Simulation summary

1. non-crystalline InGaZnO4, Zn atom (with a share of the trapped electrons; neighbours O at 2.02, 2.04 and 2.13 Å; nearest metal In at 2.61 Å; 1.7 Å from the defect) at an O vacancy holding one H (charge -1; as H on metal; the missing O was bonded to 3 In and 1 Zn; nearest metals Zn at 1.7 Å, In at 2.0 Å, In at 2.3 Å, In at 2.3 Å and Zn at 3.0 Å): r²SCAN (remark: such values missed their lab check; a learned potential made the glass; it may ionize in a larger cell; metals trap two of the electrons, and in HSE06 such forms are almost never as stable as charge +1; the sign means little, as η is near 1) ⁶⁷Zn quadrupole coupling C_Q (eQV_zz/h) 18.2 MHz, EFG asymmetry parameter η 0.99
2. HfZrO4 (Pc), (N_O–F_O) defect complex, polar orthorhombic phase, Hf and Zr in alternate (001) planes, charge -2, on the O site with 2 Zr at 2.04 to 2.16 Å and 1 Hf at 2.13 Å and the O site with 2 Hf at 2.12 to 2.24 Å and 2 Zr at 2.15 to 2.26 Å, atom: N with 2 Zr at 2.12 to 2.13 Å, 2 Hf at 2.12 to 2.16 Å and 3 O at 2.59 to 2.69 Å, part of the defect: r²SCAN N Bader charge q (ground state) -1.70 e
3. clean W(110), tetrakis(dimethylamido)hafnium adsorbed on a full inhibitor layer of butyl(dimethylamino)dimethylsilane (bound by SiMe2(nBu)(NMe2) → SiC8H20N* + ½ H2; 2.0 per nm²), 1.48 nm² cell: transition-state theory on r2SCAN+rVV10 (remark: not checked against measurements; with estimated vibrations) activation energy of non-dissociative desorption at 250 °C (Arrhenius) 0.80 eV, log10 of the attempt frequency for molecular desorption in s⁻¹ at 250 °C 19.1, log10[k_des,mol (s⁻¹)] at 150 °C 9.5, log10[k_des,mol (s⁻¹)] at 250 °C 11.4, log10[k_des,mol (s⁻¹)] at 350 °C 12.6
4. amorphous SiO2 surface with OSiMe3 and OH coverages of 2.1 and 2.1 nm⁻², respectively, etch step (*O)3Si(OH) + HF(g) → (*O)3SiF + H2O(g) (HF replacing OH), at the Si that starts bonded to O at 1.60, O at 1.61, O at 1.62 and O at 1.65 Å, whose 1.62 Å bond breaks, 1.45 nm² cell: transition-state theory on HSE06-D3(BJ)//r2SCAN+rVV10 with a ωB97M-V cluster correction (remark: r2SCAN+rVV10 missed its lab check on barriers; one patch of a glass that a learned potential made; one site of one small amorphous model) log10 of the forward rate per vacant site (s⁻¹) from the gas at a reactant partial pressure of 1 Torr and 25 °C -10.1, log10 of the forward rate per vacant site (s⁻¹) from the gas at a reactant partial pressure of 1 Torr and 250 °C -4.8, log10 of the forward rate per vacant site (s⁻¹) from the gas at a reactant partial pressure of 1 Torr and 600 °C -2.0, log10 of the elementary-step rate constant in s⁻¹ from the adsorbed state at T = 25 °C -7.1, log10 of the elementary-step rate constant in s⁻¹ from the adsorbed state at T = 250 °C 1.1, log10 of the elementary-step rate constant in s⁻¹ from the adsorbed state at T = 600 °C 5.5
5. thermal ALD of iridium from (1,3-butadiene)(cyclopentadienyl)iridium and H2 on Ir(211), doses: 10 Pa for 2 s then 100 Pa for 10 s, with 5 s purges: a mean-field microkinetic model on r2SCAN+rVV10//rev-vdW-DF2 (worse than guessing on published processes) (remark: this model missed its lab check; every site acts as a step edge in the model; the precursor already loosens a ligand as it lands; the model has no sink for the precursor's carbon, so any that stays limits growth; no sign that the precursor is stable) upper bound of the ALD temperature window, 50–400 °C scan 400 °C
6. product complex of the gas-phase silylation Ta((CH3)3CN)(N(CH3)2)3 + Si2H6 → Ta((CH3)3CN)(N(CH3)2)2(SiH3) + SiH3N(CH3)2, singlet: r2SCAN-D4//ωB97X-D3(BJ) (remark: not checked against measurements) H(298 K) − ΣH(free reactants, 298 K) 9.4 kJ mol⁻¹
7. Cu (Fm-3m), cleavage fracture on a (111) plane decorated with Ni_Cu substitutional defects, 4.52 Ni per nm² or 1 per 4 primitive cells of the plane, neutral cell, cut between atomic planes 2.06 Å apart: r2SCAN+rVV10 on r2SCAN geometries (remark: the same calculation in r2SCAN missed its lab check) change in relaxed work of separation per Ni atom (bulk-to-surface segregation energy, negative if embrittling) 0.27 eV, relative shift of the relaxed separation work from the pure-crystal value 5.2 %
8. a free-standing (001) film of 4 cation layers cut from polar orthorhombic (Pca21) ZrO2, polar axis c, with 1 × (F⁻ added on the positive face and O replaced by F on the negative face) per 27 Å² cell: HSE06 on r2SCAN+rVV10 geometries (remark: not checked against measurements; the k-mesh can miss a band edge) electron affinity (EA) based on the bulk conduction band edge, on the face with positive polarisation charge 1.99 eV, bulk-referenced electron affinity (negative polarization face) 3.14 eV
9. H3O⁺-assisted hydrolysis of Si(OH)2F–OSiH3 (a cluster mimicking SiO2) at the Si–O bond in water, 2 further explicit waters, etchant at 1 mol/L, associative path: ωB97M-V/C-PCM//B3LYP-D4 (remark: this method missed its lab check; in ωB97M-V/SMD it lies below a neighboring minimum, so is no barrier from that side; the vibrations don't confirm a saddle; probably too high, as the hydronium must stay beside the bond) ΔG of TS2 vs. separated reactants (H transfer, 25 °C) 83.5 kJ mol⁻¹
10. H2S on fluorinated α-Al2O3(1-102) with a terminal F coverage of 8.2 nm⁻² and a bridging F coverage of 8.2 nm⁻², coverage 0.82 per nm², intact: RPBE-D3//r2SCAN+rVV10 (remark: not checked against measurements; the surface is metastable, as it has a lower form; a bond of the surface opens) adsorption energy (negative if bound) -0.36 eV
11. InP, Au_In defect, neutral, 2 unpaired electrons: r²SCAN (remark: sensitive to a small gap between the defect's levels) bond-stretching force constant k between Au and its nearest P neighbor 4.4 eV/Å², radial force constant kr between Au and each of the 2nd to 4th closest neighbouring P atoms 3.0 eV/Å²
12. c-In2O3, (H_i–v_O) defect complex, net spin 0 μB at charge +3 and 1 μB at charge +2: r²SCAN (remark: one charge is never the lowest (negative U); the pair isn't bound at some charges; this method missed its lab check) (+3/+2) thermodynamic transition level above the valence band edge 1.43 eV, (+3/+2) thermodynamic transition level below the conduction band edge 0.24 eV
13. monoclinic ZrO2 (P21/c) alloyed with C at 6.25% of the metal sites, stress-free, one quasi-random Zr30C2O64 cell: r2SCAN+rVV10 (remark: not checked against measurements) shortest cell edge in the pseudocubic setting 5.166 Å, pseudocubic lattice parameter bpc, with apc ≤ bpc ≤ cpc 5.179 Å, longest pseudocubic lattice parameter 5.328 Å
14. bare Ru(0001), C atom (in C14H17Ru; bonded to H, 2 C and Ru; one of 5 alike) of the adsorbed product of the step Ru(EtCp)2 → C14H17Ru* + H* (Ru(EtCp)2 dissociates at a C-H bond of an ethyl's CH3), coverage 0.99 per nm²: PBEsol ΔSCF on r2SCAN+rVV10 geometries (remark: its lab check passed, but had no case like this; the product may have lower forms; the hole is probably overscreened in this small cell; a charge-transfer final state, so the main line may lie higher) Fermi-referenced C 1s XPS binding energy calibrated to a single measured peak 285.35 eV
15. clean TiN (100) facet, reaction MoCl5 → MoCl5* (between the inhibitors) at a full inhibitor layer of aniline (bound by aniline → C6H6N* + ½ H2; 4.5 per nm²), 1.78 nm² cell: optB88-vdW//r2SCAN+rVV10 (remark: not checked against measurements; its electronic state is in doubt; the adsorbed precursor is ionized, so this holds only at about one per cell; the top may be a constrained point on the way into the layer) barrier height measured from the adsorbed state 1.37 eV
16. tBuOH adsorbed on hydroxylated monoclinic HfO2(-111), with 2.3 terminal OH and 2.3 bridging OH per nm², coverage 0.76 per nm², intact: RPBE-D3//r2SCAN+rVV10 (remark: not checked against measurements) adsorption energy (negative if bound) -1.16 eV
17. bimolecular step Ta(CH3CH(CH2)CH3)(CH3)3Cl_ads + H_ads → Ta(CH3)3Cl_ads + CH3CH(CH3)CH3_ads on the Al-terminated Al3Ta(110) slab: rev-vdW-DF2 (remark: this method puts whole depositions too far uphill) reaction energy E_rxn, non-interacting separate adsorbates -1.73 eV
18. OH-terminated amorphous Ta2O5 (4.7 OH nm⁻²), reaction O-H* + Ru(chd)(CO)3 → O-Ru(CO)3(chd·H)* (Ru(chd)(CO)3 = tricarbonyl(1,3-cyclohexadiene)ruthenium), 1.27 nm² cell: r2SCAN+rVV10 (remark: this method missed its lab check on barriers; one patch of a glass that a learned potential made; the slab has a lower form) barrier height measured from the adsorbed state 1.35 eV, TS energy relative to separated reactants 0.25 eV
19. Ta3N5 (Cmcm), Na on Ta's site, on the 4c site with 6 N neighbours at a mean 2.08 Å, with the pure elements as reservoirs: r2SCAN with HSE06 band edges (remark: not checked against measurements) E_form (EF at midgap) 6.85 eV, q minimizing the formation energy E_f(q) at EF = Eg/2 above the VBM -4 e
20. amorphous multicomponent oxide with In, Ga and Zn cations in a mole ratio of 1:1:2, O atom (bonded to 1 In, 1 Ga and 1 Zn; 3.50 Å from the defect) at an O vacancy (charge +2; the missing O was bonded to 2 In and 2 Zn; nearest metals Zn at 2.1 Å, In at 2.1 Å, In at 2.5 Å, Zn at 2.7 Å and Zn at 3.3 Å): r²SCAN (remark: not checked against measurements; a learned potential made the glass; without the cell's charged background, about 0.2 eV higher per unit of positive charge; with the core hole its sign may differ) O 1s BE shift (initial state only) vs. mean O BE of the defect-free film -0.21 eV, initial-state ΔBE(O 1s) vs. the same atom without the defect -0.03 eV
21. h-BN monolayer, free-standing, with a 21.8° tilt grain boundary of 5- and 7-membered rings with like-atom N-N bonds, and one W atom, where it lands from above: r2SCAN+rVV10 (remark: this method missed its lab check) out-of-plane position relative to the sheet center plane 2.65 Å
22. TaPd2 (Immm): r²SCAN (remark: not checked against measurements) areal ballistic conductance for transport normal to the (111) plane 0.885 ×10¹⁵ S/m², orientation-averaged ballistic conductance per unit area 0.786 ×10¹⁵ S/m²
23. amorphous multicomponent oxide with In, Ga and Zn cations in a mole ratio of 3:1:2, In atom (bonded to 5 O; 3.92 Å from the defect) at an O vacancy (charge 0; the missing O was bonded to 3 In; nearest metals In at 1.8 Å, In at 1.8 Å, In at 2.1 Å, Ga at 3.6 Å and Zn at 3.7 Å): HSE06 on r2SCAN geometries (remark: such values missed their lab check, which had only other elements; a learned potential made the glass) ¹¹⁵In nuclear quadrupole coupling constant (C_Q) 187 MHz
24. wurtzite MgO with 5 Be for Mg in 16 formula units, one quasi-random cell, stress-free, space group P1: r2SCAN+rVV10 (remark: not checked against measurements; the wurtzite cell's phonons weren't tested) average length of the bonds to magnesium 1.964 Å, Mg effective coordination number 4.1, average length of the bonds to beryllium 1.669 Å, Be effective coordination number 3.7
25. Sn at the Mo/TiN coincidence phase boundary, (110) plane of Mo against the Ti-terminated (111) plane of TiN, one solute atom per 0.98 nm², matched at 14:13 surface cells, rotated by 0.8°, TiN strained by 0.2% and -2.7%: r²SCAN (remark: this method missed its lab check; an idealized interface, with no sites tried inside the TiN) Rice-Wang change in work of separation per solute atom, solute on the Mo fracture surface (negative if embrittling) -1.64 eV, solute-induced change in work of separation, with the solute on the Mo side after fracture -0.27 J m-2
26. a shorted capacitor of wurtzite AlN (0001) between Al(111) electrodes, 10 cation planes thick, fcc Al strained to fit the film, abrupt single-domain model: PBEsol with a finer k-mesh on r2SCAN+rVV10 geometries (remark: the same calculation in HSE06 missed its lab check; an electrode reconstructed) electron SBH at the interface on the tail side of the polarization vector 1.82 eV, electron Schottky barrier height with polarization pointing toward the interface 1.91 eV, hole SBH at the interface on the tail side of the polarization vector 2.40 eV, hole injection barrier at the electrode to which the polarization points 2.31 eV
27. organosilica glass (SiCOH) with equimolar CH3 and Si (model composition Si22C22O33H66), reaction Si-CH3 + HCl → Si-Cl + CH4 of one molecule with one Si-CH3 bond, at one 1.85 Å bond picked for a low product, with the attacked Si bonded to 2 O and 2 C, and the leaving C to 3 H and 1 Si at angles of 110°, 111° and 112° to the bond: PBE0-D3(BJ) on r2SCAN+rVV10 geometries (remark: not checked against measurements; the glass is a bond-switching model) energy of the molecular precursor state relative to the gas-phase molecule plus the empty glass 0.08 eV
28. one Mo atom on free-standing monolayer 1T-PtS2 with two S vacancies, one in each face and as close as they can be: RPBE on r2SCAN+rVV10 geometries (remark: the same calculation in r2SCAN+rVV10 missed its lab check; includes a lasting relaxation of the sheet; the empty opening is metastable) energy of the transition state for crossing the sheet, with the free atom as zero -2.60 eV, transition-state energy for passing through the sheet, relative to an adatom on the pristine sheet -0.80 eV
29. single Rh atom on free-standing graphene with a divacancy, 4 rim atoms replaced by N and O in turn: rev-vdW-DF2 on r2SCAN+rVV10 geometries (remark: not checked against measurements; a trap on the path costs more to leave; leaving the opening costs more; this method shows no barrier at that structure) ΔE‡ for passage through the sheet, relative to the landing site -0.29 eV
30. GaAs (F-43m), substitutional Ti solute on the Ga site at a coherent (111) twin boundary, a rotation twin, charge +1: PBEsol on rescaled r2SCAN geometries (VASP) (remark: not checked against measurements; uncertain by about 0.005 eV from the potential step across the fault) dopant segregation energy at the site closest to the fault plane, taken from the side of the polar fault with the lower dopant energy, negative values meaning segregation is favored -0.080 eV
31. gaseous [V(NH2)4]2: PBE0-D3(BJ) (remark: a ground state's spin is unsure) energy of the triplet relative to the singlet 0.6 kJ mol⁻¹
32. CH2CC on Al/Co-terminated CoAl(110): optB88-vdW//rev-vdW-DF2 (remark: the same calculation in rev-vdW-DF2 missed its lab check) formation energy relative to CH4(g) and H2(g) 3.65 eV